DFT results

formula & space group & functional & bulk modulus B [GPa] \\
\hline
Be(NH3)2F2 & P21/c & r²SCAN+rVV10 & 26 \\
CaMg9Ga3 & C2/m & r2SCAN & 44 \\
CoPdGe2 & Pmc21 & r2SCAN & 138 \\
Ba3MgW2O9 & C2 & r²SCAN+U & 141 \\